{"formula": "D022 NbAl3", "sg": "I4/mmm", "case": "Ca substituting for Nb, 1 in 9", "xc": "DFT (r2SCAN)", "substitution energy [eV]": 2.72}